HfTi3Si4 in Pmc21; DFT (PBEsol); near-Fermi-level density of states (DOS, window half-width ≈ 0.4 eV): 0.380 states/eV per atom; ΔE relative to the Pm ordered structure (30% unlike pairs): 7.601 meV/atom
BaCdFeH6 in F-43m; PET-OMat-S+D3(BJ) (machine-learned potential); V/N: 10.7 Å³/atom
ordered Cd0.5Zn0.5O in P3m1, +2.25% (0001) biaxial strain; GW (G0W0 from PBE); theoretical lowest direct band-gap energy E_dir: 0.538 eV
MgZn5O6 in R3; DFT (PBE); mh* (harmonic average over directions): 0.586 m₀
RuCo2TiSi8 in P4/mmm; DFT (LDA); V/N: 13.7 Å³/atom
ordered Na0.5Li0.5Pd3 in C2/m, -2% (001) biaxial strain; DFT (r2SCAN); near-Fermi-level density of states (DOS, window half-width ≈ 0.2 eV): 1.117 states/eV per atom; elastic strain energy: 5.778 meV/atom; avg. in-plane stress (+ = tension): -3.082 GPa
LaYAl2O6 in R32, +2.4% (0001) biaxial strain; PET-OMAD-S (machine-learned potential); elastic strain energy: 16.52 meV/atom; avg. in-plane stress (+ = tension): 9.944 GPa
ordered ZrSe0.5Te1.5 in P3m1, +2.4% uniaxial deformation along [1-100]; r2SCAN+SOC; near-Fermi-level density of states (DOS, window half-width ≈ 0.4 eV): 0.282 states/eV per atom
A-lanthanum oxide, -4.5% (11-20) biaxial strain; DFT (PBEsol) (remark: doubtful); mh* (harmonic average over directions): 1.614 m₀
BaAg2SnS4 in I222, under +6.75% shear between [100] and [010]; GLLB-SC; mh* (harmonic average over directions): 0.525 m₀
BaCdOSe in Cmcm; DFT (PBE); V/N: 23.9 Å³/atom
RuNi in P4/mmm, -1.5% uniaxial strain along [100]; DFT (r2SCAN); V/N: 12.0 Å³/atom